First-principles data

## monolayer hexagonal BN (h-BN), freestanding, one impact of a neutral 5 eV H atom, incident along the normal, aimed at a point 0.1 Å from the highest B atom, on a line that passes 0.10 Å from B at the top and 1.38 Å from N at the top, slab at 0 K, at the moment of the greatest force on the projectile
RPBE on r²SCAN geometries results
remark: not checked against measurements; one trajectory, not a mean
potential energy (relative to the slab at rest and the projectile far away): 4.84 eV

## fluorinated monoclinic HfO2(-111), with 18.3 F per nm², one impact of a neutral 5 eV O atom, incident along the normal, on a line that passes 1.14 Å from F 1.0 Å above the top and 1.30 Å from Hf 0.5 Å below the top, slab at 0 K, at the moment of the greatest force on the projectile
PBEsol on r²SCAN geometries results
remark: not checked against measurements; one trajectory, not a mean
potential energy (relative to the slab at rest and the projectile far away): 1.65 eV